First-principles data

| Crystal | Space group | Case | Method | Remark | VBM depth below vacuum [eV] |
|---|---|---|---|---|---|
| ordered Zr0.5Ti0.5O2 | P2/c, #13 | (001) surface, slab thickness = 7.7 Å | DFT (LDA) | - | 6.36 |
| BiScInSbTe6 | - | 2D slab | DFT-PBE | - | 5.16 |
| InGaPAs | P3m1 | (11-20) surface, 4.1 Å film | r2SCAN+D3(BJ) | - | 5.79 |
| KYC4 | C2/m | (010) surface, 9.7 Å film | DFT-PBE | - | 5.48 |
| Sc4InN5 | C2/m | (110) surface, 12.1 Å film | revPBE | - | 3.41 |
| MoSSe | - | 2D slab | revTPSS | doubtful | 5.34 |
| ordered W0.5Mo0.5S2 | Cm, #8 | 2D slab, 1 monolayer | PBE+D3(BJ) | - | 5.78 |
| KSbS2 | C2/c, #15 | (001) surface, slab thickness = 11.9 Å | DFT-PBEsol | - | 4.70 |
| ordered MoSe0.5S0.5Te | - | 2D slab | PBE0@PBE | doubtful | 6.29 |
| ordered In0.5Ga0.5S0.5Se0.5 | - | 2D slab | DFT-HSE06 | doubtful | 6.78 |
| Ti2N2O | Cmc21 | (110) surface, 10.3 Å film | DFT-PBEsol | - | 4.74 |
| HfSSe | P2/m | sheet, 1 layer | MS2 | - | 5.97 |
| 14H-CdI2 | - | 2D slab, 3-layer | PBEsol+D3(BJ) | - | 6.17 |
| Sc2PCl2I | - | bromine dopant on an iodine site (BrI) in a sheet, 1 of 4 replaced | DFT-HSE06 | - | 4.91 |
| PbHgTe2 | P3m1, #156 | 2D slab, 3-layer | r2SCAN+D3(BJ) | doubtful: the k-mesh, or the interpolation on it, may be too coarse | 4.95 |
| ordered Ge0.5Si0.5O2 | P2_1/c, #14 | (010) surface, slab thickness = 4.4 Å | DFT-PBEsol | - | 8.61 |
| Ba3In2O6 | I4/mmm, #139 | (101) surface, slab thickness = 12.4 Å | DFT-PBEsol | - | 4.51 |
| 2H-WSSe | - | 2D slab, 3-layer | rev-vdW-DF2 | doubtful | 3.98 |
| AuBr | P42/ncm | sheet, 4 layers | PBE+D3(BJ) | - | 5.30 |
| GeTiO3 | R-3, #148 | 2D slab, 2-layer | DFT-HSE06 | - | 5.86 |
| 2H-SiC | P63mc | (10-10) surface, 10.7 Å film, hydrogen-capped | DFT (LDA) | - | 4.91 |
| rutile HfO2 | P4_2/mnm, #136 | (100) surface, slab thickness = 7.2 Å | DFT (LDA) | - | 7.86 |
| H-LaBO3 | P2_1/m, #11 | (010) surface, slab thickness = 7.7 Å | DFT-HSE06 | - | 7.31 |
| Ga6P3Sb2As | C2, #5 | (100) surface, slab thickness = 12.3 Å | HSE06@PBE | - | 5.23 |